Computed values

| crystal | symmetry | case | functional | cell volume per atom [Å^3/atom] |
|---|---|---|---|---|
| Tl2BiO5 | No. 15 | uniaxial [100] strain of -0.75% | DFT (r2SCAN) | 15.3 |
| MnFe3Pd3Ni | No. 25 | - | SevenNet-0 (machine-learned potential) | 13.2 |